Calculated properties

W(110) with a (2×1) overlayer of 0.5 ML O in threefold hollow sites, MoCl5 adsorbed on a full inhibitor layer of (dimethylamino)trimethylsilane (bound by SiMe3(NMe2) → SiC3H9* + C2H6N*; 1.2 per nm²), less one molecule per cell,, 1.70 nm² cell; r2SCAN+rVV10; shortest distance from the molecule's Cl to the surface's W: 2.48 angstrom; shortest distance from the molecule's Mo to the surface's W: 2.66 angstrom; elevation of the precursor's Mo above the highest non-hydrogen atom of the undisturbed layer: -1.4 angstrom; net QTAIM (Bader) charge of the adsorbed species: -1.42 e